1. trigonal Sc2GaAlN4 in P3m1, no. 156: HSE06+BSE refractive index at 589 nm with excitons 2.507
2. HfO2 in Pca21, at 10 GPa: HSE06+BSE refractive index at 589 nm with excitons 2.255 [expt.: HfO2 (phase not stated) at ambient pressure: refractive index = 1.95 (infrared)]
3. tetragonal H8N2IBr in P4mm, no. 99: HSE06+BSE refractive index at 589 nm with excitons 1.932
4. wurtzite-derived zinc silicon nitride, (001) in-plane biaxial strain of -1%: HSE06+BSE refractive index at 589 nm with excitons 2.289 [expt.: ZnSiN2 (Pna21): refractive index = 2.179 (film, at 676.4 nm, in the basal plane, TE min guided mode, assumed to be n_x)]
5. orthorhombic magnesium monoxide in Cmc2_1, no. 36: HSE06+BSE refractive index at 589 nm with excitons 1.776 [expt.: MgO (Fm-3m): refractive index = 1.7366 (at 589 nm, isotropic)]
6. MgY2HfO6 in R-3: HSE06+BSE refractive index at 589 nm with excitons 2.096
7. MgLa2O4 in Cmce: HSE06+BSE refractive index at 589 nm with excitons 2.155
8. Cs2NaLiSe2 in P-4m2: G0W0+BSE refractive index at 589 nm with excitons 2.135
9. LiLa2CuO2S2 in P-4m2: HSE06+BSE refractive index at 589 nm with excitons 2.518
10. Al2O3 in P63/mmc, on the lattice of Ga2O3: HSE06+BSE refractive index at 589 nm with excitons 1.789 [expt.: unstrained Al2O3 (phase not stated): refractive index = 1.77 (approximate)]
11. rock-salt MgSe in Fm-3m, -3% biaxial strain in the (001) plane: G0W0+BSE refractive index at 589 nm with excitons 2.735 [expt.: unstrained MgSe (halite type, Fm-3m): refractive index = 2.48 (at 589 nm)]
12. orthorhombic ZnAlNO in Pmc2_1, no. 26: HSE06+BSE refractive index at 589 nm with excitons 2.122
13. tetragonal silver gallium germanium sulfide in I-4, no. 82: HSE06+BSE refractive index at 589 nm with excitons 2.652
14. tetragonal lead(II) titanate in P4mm, no. 99, (110) in-plane biaxial strain of -1%: G0W0+BSE refractive index at 589 nm with excitons 2.429 [expt.: unstrained PbTiO3 (P4mm): refractive index = 2.668 (ceramic, at 633 nm)]
15. monoclinic SbSO3F in P2_1/m, no. 11: G0W0+BSE refractive index at 589 nm with excitons 1.884
16. 10H-SiC in P3m1, -0.5% uniaxial strain along [0001]: HSE06+BSE refractive index at 589 nm with excitons 2.637 [expt.: unstrained SiC (wurtzite, P63mc): refractive index = 2.648 (at 589.5 nm)]
17. cubic Ba6HfO8 in Fm-3m, no. 225: HSE06+BSE refractive index at 589 nm with excitons 2.061
18. CuPN2 in I-42d, -3.6% uniaxial strain along [001], other dimensions held: HSE06+BSE refractive index at 589 nm with excitons 2.430
19. rhombohedral Mg2PH in R-3m, no. 166: HSE06+BSE refractive index at 589 nm with excitons 2.665
20. cubic InB3N4 in P-43m, no. 215, (111) biaxial strain, ε∥ = +2%, ε⊥ = 0: HSE06+BSE refractive index at 589 nm with excitons 2.413
21. orthorhombic SrMg2O3 in Immm, no. 71: HSE06+BSE refractive index at 589 nm with excitons 1.901
22. Zn2BiSbO6 in R-3: HSE06+BSE refractive index at 589 nm with excitons 2.314
23. rhombohedral MgLu2GeO6 in R3, no. 146, (0001) in-plane biaxial strain of -2.4%: HSE06+BSE refractive index at 589 nm with excitons 2.033
24. trigonal AlB2N3 in P3m1, no. 156: HSE06+BSE refractive index at 589 nm with excitons 2.213